Crystal; Space group; System; Functional; Remark; Result
gas-phase reaction SnH3(OMe) → SnH2(OMe) + H; -; -; PBE0-D3(BJ); -; "Sn-H bond distance to the departing ligand in the reactant complex 1.711 Å; Σ(Wiberg-Mayer bond orders) to the leaving ligand 0.92; inverse compliance constant of the breaking bond 218 N/m; QTAIM charge of the leaving ligand in the reactant -0.35 e; vertical electronic dissociation energy (unrelaxed fragments) 315 kJ/mol"
α-cristobalite SiO₂(101) with 4.9 single Si-OH groups per nm²; -; reaction O-H* + HfBr4 → O-HfBr3* + HBr (first ligand exchange), in-plane supercell area 1.63 nm²; transition-state theory on rev-vdW-DF2//r2SCAN+rVV10; "r2SCAN+rVV10 missed its lab check on barriers; a lower path may exist"; "log10(rate/s⁻¹) per free site from the gas at 1 Torr, 100 °C 2.8; log10(rate/s⁻¹) per free site from the gas at 1 Torr, 200 °C 2.1; log10(rate/s⁻¹) per free site from the gas at 1 Torr, 300 °C 1.6; log10(rate/s⁻¹) per free site from the gas at 1 Torr, 400 °C 1.3; log10 k (s⁻¹) for barrier crossing from the adsorbed state, 100 °C 5.8; log10 k (s⁻¹) for barrier crossing from the adsorbed state, 200 °C 7.2"
B-tantalum(V) oxide; -; Cr(Ta) center; r2SCAN with HSE06 band edges; "a further charge may be stable; this method missed its lab check"; "highest stable charge q 1 e; lowest charge state that is stable -2 e"
diamond-cubic germanium; -; (P(Ge)–Hᵢ) defect complex, at the measured lattice, charge 0, atom: Ge with 1 P at 2.38 Å and 3 Ge at 2.45 to 2.47 Å, 2.4 Å from the defect; HSE06 ΔSCF on r2SCAN geometries; "such values missed their lab check; one k-point can split like atoms by about 0.3 eV"; change in germanium 2p binding energy from its perfect-crystal value 0.26 eV
amorphous In-Zn mixed oxide with a molar In-to-Zn ratio of 5:1; -; "In atom (neighbours O at 2.14, 2.16, 2.17, 2.25, 2.25 and 2.29 Å; nearest metal In at 3.08 Å; 2.72 Å from the defect) at interstitial H (charge +1; as a hydroxyl; nearest metals In at 2.6 Å, In at 2.7 Å, In at 2.7 Å, In at 2.8 Å and In at 3.0 Å)"; r²SCAN; "not checked against measurements; a learned potential made the glass; without the cell's charged background, about 0.2 eV higher per unit of positive charge; with the core hole its sign may differ"; "initial-state contribution to the In 1s binding energy shift from the average over In atoms in the defect-free film 0.35 eV; initial-state indium 1s core-electron binding energy minus that of the same atom without the defect 0.33 eV"
F-43m InAs containing 5.6×10²⁰ cm⁻³ of Ge_As defects (3.12% of As sites); -; periodically arranged neutral impurities, cell dimensions from r2SCAN+rVV10 for the undoped crystal, no spin-orbit interaction; HSE06 on r2SCAN geometries; not checked against measurements; cell volume times rms matrix element of the dopant potential between valence states separated by 0.52 Å⁻¹ and lying 0.24 eV from the band edge 94 eV Å³
Co–Tc pair (neutral atoms, isolated); -; ΔE = E_pair − ΣE_atom, lowest electronic state identified; scalar-relativistic r2SCAN; not checked against measurements; "interaction energy at a separation of 0.25 Å 11727.9 eV; interaction energy at a separation of 0.3 Å 7526.8 eV; interaction energy at a separation of 0.35 Å 5045.4 eV; interaction energy at a separation of 0.4 Å 3508.9 eV; interaction energy at a separation of 0.45 Å 2499.1 eV; interaction energy at a separation of 0.5 Å 1828.8 eV"
amorphous In-Ga-Zn oxide (In:Ga:Zn = 4:2:3); -; "O atom (neighbours Zn at 2.16 Å (which has 5 O), In at 2.18 Å (5 O), In at 2.20 Å (5 O), In at 2.26 Å (5 O); 2.82 Å from the defect) at an O vacancy (charge +1; the missing O was bonded to 4 In; nearest metals In at 2.2 Å, In at 2.3 Å, In at 2.4 Å, In at 2.5 Å and In at 3.2 Å)"; HSE06 on r2SCAN geometries; "a learned potential made the glass; it may ionize in a larger cell; this form is never the stable one in HSE06"; "s contribution to the local spin moment in the PAW sphere 0.010 electrons; p component of the local spin magnetization in the PAW sphere 0.029 electrons"
the fcc Rh(111) / fcc Al(111) junction; -; listed from the bottom up, strained by up to 2.6%, close-packed rows parallel; LAK + Landauer transport; "the same calculation in r2SCAN missed its lab check; an idealized interface"; "resistance-area product 0.655 fΩ m²; ⟨R⟩ for electrons impinging from the bottom Rh lead 62.7 %; electron reflection coefficient R (mean), top Al side incidence 43.9 %; Landauer conductance per unit cross-sectional area 0.8141 ×10¹⁵ S/m²"
the gas-phase dissociative ionization e⁻ + InH2Ph → InH2 + Ph⁺ + 2 e⁻; -; -; r2SCAN-D4//ωB97X-D3(BJ); not checked against measurements; thermodynamic threshold energy at 0 K 11.13 eV
an extra Ir atom in amorphous HfO2; -; charge +1, mean over cells; r2SCAN+rVV10 on r2SCAN geometries; "not checked against measurements; a learned potential made the glass; a lower path may be missing"; migration energy barrier to a distance of 10 Å, referenced to the lowest site 3.87 eV
a-C:H network whose H atomic fraction is 36% (represented by C₉₆H₅₄); -; one H2 molecule; r2SCAN+rVV10; "not checked against measurements; the glass is a bond-switching model"; "solution energy at the most stable site (relative to the free gas, negative if bound, median of 5 cells) -0.13 eV; zero-point-corrected solution energy at the lowest-energy site (gas-phase reference, negative when bound, median over 5 cells) -0.09 eV"
wurtzite aluminium nitride; P6₃mc; N(Al) center, total magnetic moment 1 μB for q = +3 and 0 μB for q = +2, metastable configuration at q = +2; HISS; such values missed their lab check; "relaxation energy in charge state +3, from the equilibrium geometry of charge state +2 0.94 eV; Huang–Rhys factor S for relaxation in charge state +3 from the geometry of charge state +2 14; effective phonon energy at charge +3, +3/+2 configuration coordinate 59 meV; relaxation energy in charge state +2, from the equilibrium geometry of charge state +3 0.96 eV; Huang–Rhys factor S for relaxation in charge state +2 from the geometry of charge state +3 14; effective phonon energy at charge +2, +3/+2 configuration coordinate 62 meV"
Ga-P hydrolysis step in acidic wet etching of GaP (modeled by the Ga(OH)₂(H₂O)-PH₂ cluster) with aqueous H₃O⁺; -; 6 extra explicit H2O, [etchant] = 1 M, hydrolysis pathway; ωB97M-V/SMD//B3LYP-D4; "this method missed its lab check; the metal has fewer neighbors than in many solids, so may react far more easily than its film; the metal may hold too few waters; ωB97M-V's barriers on metals are below measured ones"; "activation free energy at 25 °C (largest rise from the reactants or any earlier minimum) 71.8 kJ/mol; log10 of the per-bond transition state theory rate in s⁻¹ at 25 °C in 1 M etchant 0.2"
SiH₄ on clean Ta-terminated θ-TaN(0001); -; adsorbed as the whole molecule, 1.12 per square nanometre; rev-vdW-DF2; "the same calculation in r2SCAN+rVV10 missed its lab check; the surface is metastable, as it has a lower form; at best metastable, as a reacted form is lower in r2SCAN+rVV10"; electronic adsorption energy ΔE_ads, exothermic negative -2.88 eV
initially bare m-HfO₂(-111) after substitution of 0.8 O/nm² by 2 F per O removed; -; reaction O(surface) + F2(g) → 2 F(surface) + 1/2 O2(g), 1.31 nm² slab cell; HSE06//r2SCAN+rVV10; not checked against measurements; average reaction energy from zero to this coverage -5.52 eV